Computed values

amorphous SiCN:H with a hydrogen content of 21 at.% (simulation cell Si46N32C26H28), reaction Si-N + H2 → Si-H + H-N of one molecule with one Si-N bond, at one 1.87 Å bond picked for a low transition state, with the attacked Si bonded to 3 N and 1 C, and the leaving N to 3 Si at angles of 108° and 133° to the bond; r2SCAN on r2SCAN+rVV10 geometries (remark: barely checked against measurements; the glass is a bond-switching model; this glass's gap and easiest reactions may be those of defects; probably about 0.2 eV too low, to judge by coupled cluster on molecules); energy of the transition state with respect to the separated reactants (free molecule and glass) 1.27 eV; energy barrier relative to the most stable pre-reaction complex at the bond 0.18 eV
zinc-blende InP (space group F-43m), O on P's site next to interstitial H, charge +1, spin 1/2, about C3v symmetry, nucleus: In with 1 O at 2.39 Å, 3 P at 2.52 to 2.55 Å and 1 H at 2.70 Å, 2.7 Å from the atom with the most spin, mean of 3 alike; r2SCAN on HSE06 geometries (remark: this charge is never the stable one); atomic spin population (Voronoi partitioning) 0.020 electrons
a regular As-As bond with added H near the interface of Al2O3 on As-terminated In0.5Ga0.5As(001), 1.2 Å into the In0.5Ga0.5As from interface 2, the lower As-terminated (001) face of In0.5Ga0.5As against Al2O3; TASK (remark: one site in one model; a metastable level in HSE06; includes a wider rearrangement of the stack; the same calculation in HSE06 missed its lab check); 0/-1 CTL relative to the In0.5Ga0.5As VBM 0.16 eV
InGaZnO4 (amorphous, surface OH: 6.9 nm⁻²), band of the bend of OH bonded to Ga and In (mixed with the bend of OH bonded to Ga; the lower in wavenumber of 2 such; one mode per cell) at the reacting site after the step O-AlCl2* + H2O → O-AlCl(OH)* + HCl (earlier: AlCl3 monomer binds at O-H and loses Cl as HCl), 1.2 nm² cell; rev-vdW-DF2 (remark: not checked against measurements; one small patch, and a learned potential made the glass; the product may have lower forms); out-of-plane IR intensity per cell 0.2 km/mol
gaseous InHCl, name: chlorohydridoindium; binary-encounter-Bethe (BEB) theory on Hartree-Fock orbitals with an ωB97M-V threshold (remark: this method missed its lab check); maximum total electron-impact ionization cross section 7.85 Å²
pristine RuAl(110), O atom (bonded to C; O-C 1.15 Å; one of 2 alike) of intact adsorbed dicobalt hexacarbonyl tert-butylacetylene, coverage 1.00 per nm²; PBEsol ΔSCF on r2SCAN+rVV10 geometries (remark: not checked against measurements; partly dissociated, with a bond stretched by over 18%; at best metastable, as a reacted form is lower; a charge-transfer final state, so the main line may lie higher); ΔE_B(O 1s) + Φ(adsorbate-free surface), relative to gaseous Co2(CO)6(HC≡CtBu), O bonded to C -2.49 eV
amorphous In-Zn oxide (In:Zn = 1:2), O atom (bonded to 2 In and 2 Zn; 2.66 Å from the defect) at interstitial H (charge -1; as a hydroxyl; nearest metals Zn at 2.2 Å, Zn at 2.5 Å, Zn at 2.6 Å, In at 2.8 Å and In at 2.9 Å); LAK on r2SCAN geometries (remark: such values missed their lab check; a learned potential made the glass; it may ionize in a larger cell; metals trap two of the electrons, and in HSE06 such forms are almost never as stable as charge +1; the sign means little, as η is near 1); oxygen-17 quadrupolar coupling C_Q -2.58 MHz
initially bare W(110), after adsorbing 14.2 Br per nm², 0.85 nm² cell; r2SCAN+rVV10 (remark: a rebuilt layer, which a real surface needn't reach; from a provisional projection); Br-W ICOHP (avg.), added Br attached to 1 W -3.99 eV; ICOBI_avg (Br–W) for added Br with 1 Br–W bonds 0.82
amorphous Ga-Zn oxide (Ga:Zn = 1:1), O atom (bonded to 2 Ga and 1 Zn; to 2 Ga without the defect; 3.22 Å from the defect) at an O vacancy holding two H (charge +2; as one H on metal and a hydroxyl; the missing O was bonded to 2 Ga and 1 Zn; nearest metals Ga at 1.5 Å, Zn at 2.4 Å, Ga at 2.5 Å, Zn at 3.1 Å and Zn at 3.3 Å); LAK on r2SCAN geometries (remark: such values missed their lab check; a learned potential made the glass); oxygen-17 quadrupolar coupling C_Q 5.41 MHz
β-Si3N4(0001) slab with 6.0 NH2 and 6.0 NH surface sites per nm², reaction N-H* + As(NMe2)3 → N-As(NMe2)2* + HNMe2 (first ligand exchange), 1.50 nm² cell; HSE06-D3(BJ)//r2SCAN+rVV10 (remark: r2SCAN+rVV10 missed its lab check on barriers; includes a rearrangement after desorption); overall energy barrier including desorption (largest rise from any state to a subsequent one) 1.39 eV
bare Co(0001), C atom (bonded to 2 H, N and C; one of 3 alike) of intact adsorbed NEt3, coverage 1.19 per nm²; r2SCAN+rVV10; d_min(C–H) 1.09 Å; max. C-H bond distance 1.10 Å; bonded C–N distance 1.49 Å; bond length d(C-C) 1.51 Å; vertical offset Δz from the highest non-H atom of the pre-adsorption surface 3.3 Å
GaAs, Se-vacancy pair (SeAs–VGa), in its lowest form at each charge; r2SCAN (remark: the spin is unsure); lowest principal elastic dipole moment at charge 0 (positive sign: defect expands the lattice) -7.5 eV; intermediate eigenvalue of the elastic dipole tensor in charge state 0 (positive for lattice expansion) -7.5 eV; largest principal value of the elastic dipole tensor in charge state 0 (positive for lattice expansion) 0.0 eV